Calculations on cubic double perovskite strontium aluminum niobate (+2.25% equibiaxial strain in (111)) with HISS (remark: doubtful: the result may have an error that comes from the set-up or the analysis) yield a m<sub>h</sub>* (harmonic average over directions) of 1.170 m₀.
With r2SCAN+rVV10, we obtain for SnPSe in Pnna (-1% equibiaxial strain in (001)) a m<sub>h</sub>* (harmonic average over directions) of 0.535 m₀, a strain energy of 1.438 meV per atom and a mean in-plane stress (negative in compression) of -0.813 GPa.
Calculations on CdLa<sub>2</sub>MnO<sub>6</sub> in R3 (R3-ordered, unlike-pair fraction 57%) with DFT (r2SCAN) (remark: doubtful) yield a m<sub>h</sub>* (harmonic average over directions) of 1.917 m₀.
Calculations on CdZn5SSe5 in P3m1 (-1.6% uniaxial strain along [11-20]) with DFT (PBEsol) yield a m<sub>h</sub>* (harmonic average over directions) of 0.272 m₀, a strain energy of 1.440 meV per atom and a uniaxial tensile stress (negative in compression) of -1.174 GPa.